DFT (r2SCAN) predicts that interstitial H in NiSi2 [Fm-3m] has a change in total magnetic moment of the cell on adding one H atom of 0.00 μ_B.
DFT (r2SCAN) gives the (211) surface plane of gamma-Zn₁₁Co₂ a surface energy σ of 1.39 J/m².
r²SCAN+rVV10 gives GeSe [#198] a mean specific surface energy of the Wulff polyhedron of 0.26 J/m², a flatness of the Wulff construction of 1, an equilibrium crystal shape (ECS) elongation of 1 and a formation energy E_f of 5 nm NPs of -0.122 eV/atom.
DFT (r2SCAN) predicts that ScAuZnBa₂O₃ [#129] has an incompressibility of 76 GPa.
hybrid DFT (HSE06) predicts that Ga₂NiMg [#63] has a computed electronic band gap of 0.00 eV.
hybrid DFT (HSE06) gives RhGa₃O₆ [#11] a computed electronic band gap of 3.31 eV.
DFT (r2SCAN) predicts that Cd₂SiSeF₆ [#122] has an E_f of -2.60 eV/atom.
hybrid DFT (HSE06) gives VCuCaO₄F [#15] a computed direct band gap of 4.04 eV.
DFT (r2SCAN) gives Mo₄Ag₇O₁₆ [#166] (remark: the magnetic order is undecided) a net magnetic moment μ of 0.03 μB/atom.
DFT (r2SCAN) predicts that the (001) surface of Co5Rh16Ge7 [P4/mmm] (slab: large) has an adsorption energy E_ads of N at the r2SCAN level of -0.57 eV, an adsorption energy E_ads of O at the r2SCAN level of 0.65 eV and an E_ads(N) − E_ads(O) (r2SCAN) of -1.22 eV.
DFT (r2SCAN) predicts that the (110) surface plane of inverse spinel In₂MgO₄ [#91] has a surface energy σ of 1.15 J/m².
DFT (r2SCAN) gives Ge₉Se₂ [#164] an electronic contribution to the dielectric constant from r2SCAN of 17.17.
r²SCAN+U predicts that MoCrGaO₆ [#102] has an E_f of -2.08 eV/atom.
DFT (r2SCAN) predicts that Zn₂Ni₈N₃ [#65] has a density ρ of 8.12 g/cm³, an energy above the lowest-energy combination of other phases of 34 meV per atom, an atomisation energy per atom of 4.29 eV/atom and a density of states at the Fermi energy of 0.62 per eV per atom.
r²SCAN+rVV10 gives TaBiLi₂O₆ [#7] a density ρ of 7.61 g/cm³, an energy above the lowest-energy combination of other phases of 23 meV per atom and an atomisation energy per atom of 5.27 eV/atom.
hybrid DFT (HSE06) predicts that Al₁₃Gd₉Ca₃Si₇O₄₄N₄ [#5] has a computed electronic band gap of 4.64 eV.
DFT (r2SCAN) predicts that A15 AlNb₃ has a V/N of 17.4 Å3/atom.
r²SCAN+U gives CrMn₂SbO₆ [#155] a density ρ of 5.64 g/cm³ and an energy above the lowest-energy combination of other phases of 89 meV per atom.
r²SCAN+rVV10 gives the (210) surface of Ca3MgS4 [Pm-3m] a surface energy σ of 0.83 J/m².
DFT (r2SCAN) predicts that Cd₂Mg₂Ba₄SbAs₃F₄ [#35] has an E_f of -2.19 eV/atom.
DFT (r2SCAN) predicts that GeO₂ [#15] has a density ρ of 4.32 g/cm³, an energy above the lowest-energy combination of other phases of 62 meV per atom and an atomisation energy per atom of 4.94 eV/atom. In experiments on GeO2 (tetragonal, P42/mnm), the cohesive energy is 4.9919 eV per atom (0 K). In experiments on GeO2 (α), the density is 6.239 g/cm³.
DFT (r2SCAN) gives TaIrSr₂O₆ [#14] an incompressibility of 192 GPa.
DFT (r2SCAN) gives Al₂Cu₃Ba [#65] an E_f of -0.13 eV/atom.
DFT (r2SCAN) predicts that the (210) surface plane of Ni₄GeB [#62] (treated as non-magnetic) has a work function of 4.96 eV.